HfN (Fm-3m), free-standing 0.64 nm thick (110) film, 4 atomic layers
functional: RPBE on rescaled r2SCAN geometries
remark: functionals differ widely on its moments; another spin state competes
max. site magnetic moment: 0.34 μB
minimum atomic magnetic moment m_min (negative when opposite to the largest moment): -0.01 μB
net magnetic moment per 8-atom cell (sum of atomic moments): 0.70 μB

cobalt (Fm-3m, cubic), isolated [111] wire in vacuum, 0.83 nm in diameter,, 31 atoms per repeat
functional: r2SCAN on rescaled PBEsol geometries
remark: a lower magnetic state may have been missed
max. site magnetic moment: 2.01 μB
minimum atomic magnetic moment m_min (negative when opposite to the largest moment): 1.88 μB
net magnetic moment per 31-atom cell (sum of atomic moments): 59.92 μB